Calculated properties

- NbK2SbO6 [Fm-3m]: AM05 (remark: doubtful) hole mass (harmonic mean over directions) 1.415 m_e
- ordered Sn0.5Ge0.5N [Ima2], biaxially strained by -3% in the (010) plane: PBE hole mass (harmonic mean over directions) 0.574 m_e, energy relative to the unstrained cell 19.89 meV/atom, mean in-plane stress, positive in tension -7.529 GPa
- ScLuY2O6 [P-6m2]: PBEsol hole mass (harmonic mean over directions) 1.035 m_e, shear modulus (Hill average) 68.11 GPa, Young's modulus (Hill average) 178.3 GPa, elastic constant C11 259.8 GPa, elastic constant C12 140.8 GPa
- tetragonal STO [I4/mcm]: PBE (remark: doubtful) hole mass (harmonic mean over directions) 1.443 m_e
- ordered Sc0.25Ga0.25Al0.5N [Pm]: PBEsol (remark: doubtful) hole mass (harmonic mean over directions) 1.481 m_e
- thortveitite-type indium germanate, under uniaxial strain of +1.2% in the [001] direction: PBE+D3 hole mass (harmonic mean over directions) 1.368 m_e
- HfSiC2 [P3m1]: RPBE hole mass (harmonic mean over directions) 1.358 m_e
- Bi2As4SeTe8 [Cm]: PBE+D3(BJ) (remark: doubtful: the gap is so narrow that the bands may be inverted) hole mass (harmonic mean over directions) 0.104 m_e
- Ge2SSe [Cc]: GLLB-SC hole mass (harmonic mean over directions) 0.455 m_e
- InBN2 [P3m1]: PBEsol hole mass (harmonic mean over directions) 0.379 m_e
- ScGa2AlN4 [P-42m], -0.5% biaxial strain in the (001) plane: PBE hole mass (harmonic mean over directions) 1.587 m_e
- copper(I) tetrafluoroborate (CuBF4) [Cmcm]: PBE (remark: doubtful) hole mass (harmonic mean over directions) 8.003 m_e